| Compound | Space group | System | Method | Theoretical energy band gap [eV] |
|---|---|---|---|---|
| CIn2S | R3m | (11-20) surface plane, 7.6 Å film | rSCAN | 0.78 |
| HfSnS4 | Imma | - | r2SCAN meta-GGA | 0.71 |